{"formula": "IrPd3Pt4", "sg": "I4/mmm", "xc": "DFT-r2SCAN", "nearest neighbours (Ir–Pt) [Å]": 2.75, "nearest neighbours (Pd–Pt) [Å]": 2.75, "nearest neighbours (Pd–Pd) [Å]": 2.76}
{"formula": "Fe2As3Se", "sg": "Pm", "xc": "DFT-r2SCAN", "nearest neighbours (Fe–As) [Å]": 2.33, "nearest neighbours (Fe–Se) [Å]": 2.36}
{"formula": "yttrium silver selenide (YAg3Se3)", "sg": "R-3", "xc": "DFT-r2SCAN", "nearest neighbours (Ag–Se) [Å]": 2.66, "nearest neighbours (Y–Se) [Å]": 2.89}
{"formula": "Ca4AuGa intermetallic", "sg": "C2/c", "xc": "DFT-r2SCAN", "nearest neighbours (Ca–Au) [Å]": 3.01, "nearest neighbours (Ca–Ga) [Å]": 3.09}
{"formula": "strontium indium silicide (Sr5In5Si)", "sg": "P-6m2", "xc": "DFT-r2SCAN", "nearest neighbours (In–In) [Å]": 2.91, "nearest neighbours (Sr–In) [Å]": 3.21, "nearest neighbours (Sr–Si) [Å]": 3.47}
{"formula": "Hg6As2ICl2", "sg": "P-1", "xc": "r2SCAN+rVV10", "nearest neighbours (As–As) [Å]": 2.47, "nearest neighbours (Hg–Cl) [Å]": 2.48, "nearest neighbours (Hg–As) [Å]": 2.52, "nearest neighbours (Hg–I) [Å]": 3.20}
{"formula": "Ca2Cu2In", "sg": "Cmmm", "xc": "DFT-r2SCAN", "nearest neighbours (Cu–Cu) [Å]": 2.46, "nearest neighbours (Cu–In) [Å]": 2.87, "nearest neighbours (Ca–Cu) [Å]": 2.98}
{"formula": "thallium manganese vanadium fluoride (Tl3MnV2F9)", "sg": "P-3m1", "xc": "r2SCAN+U", "nearest neighbours (V–F) [Å]": 2.09, "nearest neighbours (Mn–F) [Å]": 2.12, "nearest neighbours (Tl–F) [Å]": 2.97}
{"formula": "NbZn2", "sg": "P63/mmc", "xc": "DFT-r2SCAN", "nearest neighbours (Zn–Zn) [Å]": 2.43, "nearest neighbours (Nb–Zn) [Å]": 2.91}
{"formula": "Ag2Au4Zn5", "sg": "P2/m", "xc": "DFT-r2SCAN", "nearest neighbours (Zn–Zn) [Å]": 2.56, "nearest neighbours (Au–Zn) [Å]": 2.63, "nearest neighbours (Ag–Zn) [Å]": 2.65}
{"formula": "In2GaBi intermetallic", "sg": "P21/m", "xc": "r2SCAN+rVV10", "nearest neighbours (Ga–Bi) [Å]": 2.98, "nearest neighbours (In–Ga) [Å]": 3.02}
{"formula": "Ag2TlTeBr8", "sg": "P2/m", "xc": "r2SCAN+rVV10", "nearest neighbours (Ag–Br) [Å]": 2.73, "nearest neighbours (Te–Br) [Å]": 2.74, "nearest neighbours (Tl–Br) [Å]": 2.84}
{"formula": "Cs3K2NpO6", "sg": "C2/m", "xc": "DFT-r2SCAN", "nearest neighbours (Np–O) [Å]": 2.03, "nearest neighbours (K–O) [Å]": 2.77, "nearest neighbours (Cs–O) [Å]": 2.92}
{"formula": "LaCu2Al5 intermetallic", "sg": "Immm", "xc": "DFT-r2SCAN", "nearest neighbours (Cu–Al) [Å]": 2.37, "nearest neighbours (La–Cu) [Å]": 3.20}
{"formula": "ScPtGe", "sg": "Pnma", "xc": "DFT-r2SCAN", "nearest neighbours (Pt–Ge) [Å]": 2.48, "nearest neighbours (Sc–Pt) [Å]": 2.89}
{"formula": "GaY4Te2S", "sg": "P2/m", "xc": "r2SCAN+rVV10", "nearest neighbours (Y–Ga) [Å]": 2.82, "nearest neighbours (Y–S) [Å]": 2.84, "nearest neighbours (Y–Te) [Å]": 3.08}
{"formula": "Mg2Au3Al intermetallic", "sg": "Cmmm", "xc": "DFT-r2SCAN", "nearest neighbours (Au–Al) [Å]": 2.67, "nearest neighbours (Mg–Au) [Å]": 2.81}
{"formula": "La7Ru2Ag2 intermetallic", "sg": "Imm2", "xc": "DFT-r2SCAN", "nearest neighbours (La–Ru) [Å]": 2.81, "nearest neighbours (La–Ag) [Å]": 3.22}
{"formula": "scandium hafnium niobium nitride (Sc2Hf3NbN6)", "sg": "C2/m", "xc": "DFT-r2SCAN", "nearest neighbours (Hf–N) [Å]": 2.19, "nearest neighbours (Sc–N) [Å]": 2.24, "nearest neighbours (Nb–N) [Å]": 2.28}
{"formula": "Pd2Ni2Ti2ZrAs4", "sg": "Pm", "xc": "DFT-r2SCAN", "nearest neighbours (Ni–As) [Å]": 2.31, "nearest neighbours (Pd–As) [Å]": 2.44, "nearest neighbours (Ti–As) [Å]": 2.49, "nearest neighbours (Zr–As) [Å]": 2.70}
{"formula": "NbWRhIr intermetallic", "sg": "I-4m2", "xc": "DFT-r2SCAN", "nearest neighbours (Nb–Ir) [Å]": 2.77, "nearest neighbours (Nb–Rh) [Å]": 2.77, "nearest neighbours (W–Rh) [Å]": 2.77}
{"formula": "cesium silver cobalt chloride (CsAgCo2Cl6)", "sg": "C2/c", "xc": "r2SCAN+U+rVV10", "nearest neighbours (Co–Cl) [Å]": 2.24, "nearest neighbours (Ag–Cl) [Å]": 2.71, "nearest neighbours (Cs–Cl) [Å]": 3.38}
{"formula": "barium strontium tungsten oxide (Ba2SrWO6)", "sg": "Pn-3", "xc": "DFT-r2SCAN", "nearest neighbours (W–O) [Å]": 1.93, "nearest neighbours (Sr–O) [Å]": 2.42, "nearest neighbours (Ba–O) [Å]": 2.75}
{"formula": "LaYIr2Ga4 intermetallic", "sg": "Amm2", "xc": "DFT-r2SCAN", "nearest neighbours (Ir–Ga) [Å]": 2.56, "nearest neighbours (La–Ir) [Å]": 2.86, "nearest neighbours (Y–Ir) [Å]": 2.92}
{"formula": "europium tin iodide (EuSnI4)", "sg": "P2/m", "xc": "r2SCAN+rVV10", "nearest neighbours (Sn–I) [Å]": 3.19, "nearest neighbours (Eu–I) [Å]": 3.23}
{"formula": "Li4Ba2InBi3 intermetallic", "sg": "P-4m2", "xc": "r2SCAN+rVV10", "nearest neighbours (Li–Bi) [Å]": 2.74, "nearest neighbours (Li–In) [Å]": 2.90, "nearest neighbours (Ba–Bi) [Å]": 3.63}
{"formula": "Co2NiCu", "sg": "R-3m", "xc": "DFT-r2SCAN", "nearest neighbours (Co–Co) [Å]": 2.46, "nearest neighbours (Cu–Cu) [Å]": 2.46, "nearest neighbours (Ni–Ni) [Å]": 2.46}
{"formula": "EuCrO3", "sg": "Pnma", "xc": "r2SCAN+U", "nearest neighbours (Cr–O) [Å]": 1.96, "nearest neighbours (Eu–O) [Å]": 2.33}
{"formula": "strontium aluminum antimonide (Sr3AlSb3)", "sg": "Pnma", "xc": "r2SCAN+rVV10", "nearest neighbours (Al–Sb) [Å]": 2.72, "nearest neighbours (Sr–Sb) [Å]": 3.23}
{"formula": "RbKTi4P6O24", "sg": "R-3", "xc": "DFT-r2SCAN", "nearest neighbours (P–O) [Å]": 1.53, "nearest neighbours (Ti–O) [Å]": 1.93, "nearest neighbours (K–O) [Å]": 2.75, "nearest neighbours (Rb–O) [Å]": 2.87}
{"formula": "KAg2NpBr8", "sg": "P-1", "xc": "r2SCAN+U", "nearest neighbours (Ag–Br) [Å]": 2.62, "nearest neighbours (Np–Br) [Å]": 2.77, "nearest neighbours (K–Br) [Å]": 3.38}
{"formula": "GdKFr2At6", "sg": "Fm-3m", "xc": "r2SCAN+rVV10", "nearest neighbours (Gd–At) [Å]": 3.10, "nearest neighbours (K–At) [Å]": 3.34, "nearest neighbours (Fr–At) [Å]": 4.56}